First-principles data

GGA-PBEsol run on Nb2Co4Al3 in P-3m1, No. 164 finished: transverse acoustic velocity vT in polycrystalline form = 2.701 km s⁻¹, Debye characteristic temperature from elastic data = 385.4 K
SevenNet-l3i5 (machine-learned potential) run on PdCuSb4 in P4/mmm, No. 123 finished: formation energy from the elements = -0.07 eV per atom
OFR2 run on ScAuSn in P6_3/mmc, No. 194 finished: near-Fermi-level density of states (DOS, window half-width ≈ 0.2 eV) = 0.386 states/eV per atom, E − E(P-62m) = 48.82 meV per atom
PET-OMat-S (machine-learned potential) run on CaCo2Pb2 in I4/mmm, No. 139 finished: lowest zone-centre optic mode frequency (negative when imaginary) = 26.36 cm-1
rVV10 run on Cu3Ag6In2 in C2/m, No. 12 finished: near-Fermi-level density of states (DOS, window half-width ≈ 0.4 eV) = 0.291 states/eV per atom
GGA-PBEsol run on RbKZnS in F-43m (remark: without LO-TO splitting) finished: top zone-centre optical mode = 129 cm-1
vdW-DF3-opt2 run on Ti2Co2Ag in P4/mbm, No. 127 finished: near-Fermi-level density of states (DOS, window half-width ≈ 0.2 eV) = 0.676 states/eV per atom
rVV10 run on Ni3Fe in I4/mmm, No. 139 finished: magnetic moment per atom = 1.10 μB per atom; vs experiment: Fe0.25Ni0.75 (Pm-3m): saturation moment per atom = 1.22 μB (single crystal, 300 K, atomically ordered, volume magnetization)
PBEsol+DMFT run on MoAu5 in P-62m, No. 189 finished: maximum long-time d-shell magnetic moment in the paramagnetic phase = 1.137 Bohr magnetons, largest instantaneous d-shell magnetic moment = 2.191 Bohr magnetons, quasiparticle mass enhancement = 1.986
GGA-PBEsol run on Pb2CdSnTe4 in P4/mmm, No. 123, ordered, space group P4mm, 57% unlike pairs finished: relative energy vs. the P4mm ordering with 29% heteroatomic pairs = 5.420 meV per atom
PET-OMat-S (machine-learned potential) run on PtPdCd4 in P4/mmm, No. 123 finished: bulk modulus K = 72 GPa
LDA run on HfSnPt2S8 in P2/m, No. 10, biaxially strained by +1% in the (001) plane finished: near-Fermi-level density of states (DOS, window half-width ≈ 0.4 eV) = 0.216 states/eV per atom
GGA-PBEsol run on RbCoCrF6 in P312, No. 149 (remark: without LO-TO splitting) finished: top zone-centre optical mode = 522 cm-1
r²SCAN run on HfZrNi2Au in Cmmm, No. 65, biaxially strained by +2% in the (001) plane finished: volume = 16.3 A^3/atom
rev-vdW-DF2 run on LaCdPS in R-3m, No. 166 finished: directional harmonic mean hole mass ⟨1/mh*⟩⁻¹ = 0.653 mₑ
r2SCAN+D3(BJ) run on carbon dioxide (CO2) in Pbcn, No. 60, under 1.5 GPa finished: lowest zone-centre optic mode frequency (negative when imaginary) = -33.99 cm-1
PET-OMat-S (machine-learned potential) run on Ga2SnTe in I-42d finished: C44 = 24.19 GPa, Poisson's ratio (Hill) = 0.271, speed of sound (longitudinal, polycrystalline) = 3.453 km s⁻¹, transverse acoustic velocity vT in polycrystalline form = 1.936 km s⁻¹, Debye characteristic temperature from elastic data = 203.3 K
GGA-PBEsol run on Nb5Sn in Cmmm, No. 65 finished: near-Fermi-level density of states (DOS, window half-width ≈ 0.2 eV) = 0.868 states/eV per atom, modulus of rigidity (Hill average) = 53.38 GPa, E_VRH = 145.3 GPa, Poisson's ratio (Hill) = 0.362, speed of sound (longitudinal, polycrystalline) = 5.242 km s⁻¹, transverse acoustic velocity vT in polycrystalline form = 2.441 km s⁻¹
PBEsol+DMFT run on MgVN2 in P6_3/mmc, No. 194, same cell size and shape as MgMoN2 finished: maximum long-time d-shell magnetic moment in the paramagnetic phase = 0.483 Bohr magnetons, largest instantaneous d-shell magnetic moment = 1.696 Bohr magnetons, quasiparticle mass enhancement = 1.656
r2SCAN+rVV10 run on barium tetragermanate (BaGe4O9) in P321, No. 150, biaxially strained by +0.8% in the (11-20) plane finished: E(ε) − E(0) = 0.931 meV per atom, average in-plane stress (tensile positive) = 1.411 GPa
r2SCAN-L run on Pd5Si3 in Cmmm, No. 65 finished: near-Fermi-level density of states (DOS, window half-width ≈ 0.2 eV) = 0.395 states/eV per atom
GGA-PBEsol run on Ba3SrNb2O9 in P-3m1, No. 164, [0001]–[11-20] shear strain: +2.25% finished: E(ε) − E(0) = 1.297 meV per atom, shear stress τ = 1.203 GPa
LDA run on VNi2Si3 in I-42d, No. 122 finished: magnetic moment per atom = 0.00 μB per atom
r²SCAN run on CaLaGdCu6 in P6/mmm, No. 191 finished: volume = 19.4 A^3/atom
HSE run on MnBSi in P21/m finished: volume = 9.7 A^3/atom
EAM (force field) run on Mg2Al in C2/c, No. 15 finished: volume = 21.2 A^3/atom
HSE06+D3(BJ) run on germanium ditelluride (GeTe2) in P2_1/c, No. 14, same cell size and shape as SiTe2 finished: calculated direct band gap = 1.140 eV
PET-OMAD-S (machine-learned potential) run on La2PdAs2 in P63/mmc finished: C44 = 41.60 GPa, Poisson's ratio (Hill) = 0.333, speed of sound (longitudinal, polycrystalline) = 4.045 km s⁻¹, transverse acoustic velocity vT in polycrystalline form = 2.023 km s⁻¹, Debye characteristic temperature from elastic data = 232.7 K
MACE-MPA-0 (machine-learned potential) run on Ca2Ir3Si in R-3m, No. 166 finished: formation energy from the elements = -0.64 eV per atom
r²SCAN run on Cr2B in I4/mcm finished: reflectance at 589 nm = 60.47 %, refractive index at 589 nm = 3.596, optical extinction coefficient at a wavelength of 589 nm = 3.906, refractive index at 193 nm = 1.333, optical extinction coefficient at a wavelength of 193 nm = 2.506
r²SCAN run on red lead (Pb3O4) in Pbam, No. 55, (001)-plane biaxial strain: +1%, cell clamped out of plane finished: directional harmonic mean hole mass ⟨1/mh*⟩⁻¹ = 0.596 mₑ, E(ε) − E(0) = 0.924 meV per atom, average in-plane stress (tensile positive) = 0.836 GPa
LDA run on Sc2NiIn8 in P4/mmm, No. 123 (remark: doubtful: it includes the strain energy of another functional's geometry) finished: formation energy from the elements = -0.33 eV per atom